DFT results

SnFeMgO4 (P4122) by r2SCAN+U -> average volume per atom 11.8 Å³ per atom
Fe4ZrMg (F-43m) by GGA-PBEsol -> calculated density 7.11 g/cc, energy relative to the most stable decomposition products -1 meV atom⁻¹, density of states at the Fermi level 0.76 per eV per atom
Co3C2 (P-3m1) by r²SCAN -> calculated density 6.67 g/cc, energy relative to the most stable decomposition products 41 meV atom⁻¹, E_coh 5.84 eV/atom, density of states at the Fermi level 0.40 per eV per atom
TiPtF7 (Ccce) by r2SCAN+rVV10 -> calculated density 4.64 g/cc, energy relative to the most stable decomposition products 176 meV atom⁻¹, E_coh 4.38 eV/atom
CsCe(BO3)(CN2) (P-1) by r2SCAN+rVV10 -> calculated density 4.25 g/cc, energy relative to the most stable decomposition products 109 meV atom⁻¹, E_coh 6.10 eV/atom
full-Heusler SnFeCo2 by r²SCAN -> bulk modulus B_0 182 GPa
PdFe2S4 (R-3m) by r2SCAN+rVV10 -> calculated density 5.06 g/cc, energy relative to the most stable decomposition products 206 meV atom⁻¹, E_coh 4.13 eV/atom, density of states at the Fermi level 0.36 per eV per atom
Ga2PtSiS6 (P-1) by r2SCAN+rVV10 -> enthalpy of formation -0.70 eV/atom
Mn3MoNbP5 (P-6m2) by r2SCAN+rVV10 -> magnetization M 0.00 Bohr magnetons per atom
Be3Rh5Co4 (P4/mmm), double counting: fixed, bands: r2scan, kelvin: 600 by r2SCAN+DMFT at 600 K with a fixed double counting -> magnetic-ion contribution to the states at the poorer edge of the DMFT gap (0 if there is no gap or a wide band sets it) 0.00 %
cobalt dioxide (Pa-3) by r2SCAN+U (remark: the magnetic order is undecided) -> magnetization M 0.00 Bohr magnetons per atom
IrAu3OF4 (P-1) by r²SCAN -> calculated density 9.21 g/cc, energy relative to the most stable decomposition products 86 meV atom⁻¹, E_coh 3.52 eV/atom, density of states at the Fermi level 0.33 per eV per atom